First-principles data

RPBE//r²SCAN+rVV10 run on low-cristobalite SiO₂(101) with 4.9 single silanol groups per square nanometre, reaction O-Zr(C5H5)(NMe2)2* + NH3 → O-Zr(C5H5)(NH2)(NMe2)* + HNMe2 (co-reactant's ligand exchange; following O-H* + ZrCp(NMe2)3 → O-Zr(C5H5)(NMe2)2* + HNMe2; the grafted Zr is bonded to one O of the surface), cell cross-section 1.63 nm² parallel to the surface (remark: r2SCAN+rVV10 missed its lab check on barriers; a barrierless path may exist; a higher saddle may lie on the way; a lower path may exist; other bonds change too) finished: E_rev‡, largest minimum-to-saddle rise = 0.36 eV